{"compound": "NbW3S6Se2", "space_group": "Imm2", "system": "Mo substituting for W (next to 6 S), 1 in 6", "method": "HSE06+D3(BJ)", "DOS within ~0.4 eV of EF [states/eV per atom]": 0.192}
{"compound": "PdNi", "space_group": "P3m1", "method": "HSE06", "remark": "doubtful: the run may have ended in a false, metastable or unconverged electronic or spin state", "DOS within ~0.2 eV of EF [states/eV per atom]": 0.352, "degree of spin polarisation around EF [%]": -37.51, "largest on-site spin moment [μ_B]": 1.198}